DFT results

hybrid DFT (HSE06) gives beta-Na2UO4 [No. 61] a calculated lowest direct bandgap of 4.08 eV.
DFT (r2SCAN) gives NiRh [No. 123] a maximum on-site magnetic moment of 1.01 Bohr magnetons, a saturation magnetisation μ_0M_s of 0.87 T, a modulus of the electron spin polarization P(EF) of 50 % and an energy of the lowest non-ferromagnetic order relative to the ferromagnetic state of 25 meV per magnetic atom.
r2SCAN+rVV10 gives a (310) slab of Hg2ZnTeSe2 [No. 36] a specific surface energy of 0.32 J m⁻².
DFT (r2SCAN) predicts that a (100) slab of Sc6MgNi2 [No. 71] (ISPIN = 1) has a work function φ of 3.01 eV.
derived from ABINIT (r2SCAN) and from the RPA on the volume (on r2SCAN's orbitals) predicts that Li6RhIn [No. 38] has a contraction due to the RPA correction of 1.7 %.
hybrid DFT (HSE06) predicts that Mg3HgTe4 [No. 215] has a calculated band gap of 1.95 eV.
DFT (r2SCAN) predicts that a (221) slab of Pd3Cu5 [No. 65] has a work function φ of 4.89 eV.
DFT (r2SCAN) predicts that TbAgGa2 [Cmcm] has a formation energy from the elements of -0.53 eV per atom.
DFT (r2SCAN) predicts that V2SnC MAX phase [No. 194] has a compression modulus of 138 GPa.
DFT (r2SCAN) predicts that a (11-1) slab of Cu2Ga2Se3S [No. 5] has a specific surface energy of 0.44 J m⁻².
r2SCAN+rVV10 predicts that Ra5Sb2O2 [No. 123] has a formation energy from the elements of -1.82 eV per atom.
DFT (r2SCAN) predicts that CaGaSn [No. 194] has a formation energy from the elements of -0.59 eV per atom.
DFT (r2SCAN) predicts that MoCoP [No. 62] has a formation energy from the elements of -0.56 eV per atom.
DFT (r2SCAN) predicts that Li2GeN2 [No. 14] has a formation energy from the elements of -0.54 eV per atom.
r2SCAN+U predicts that TiV3O9 [No. 12] has a compression modulus of 139 GPa.
DFT (r2SCAN) predicts that Cd2GeSiAs4 [No. 82] has a D_calc of 5.28 g/cm3, an energy relative to competing phases of 0 meV per atom and a cohesive energy (E_coh) of 2.95 eV per atom.